DFT results

luzonite-type InGa3P4 (P-43m) / HSE06 / magnetization M 0.00 μ_B/atom
M-type gadolinium orthotantalate (C2/c) / HSE06, on the structure from r²SCAN / high-frequency relative permittivity 4.15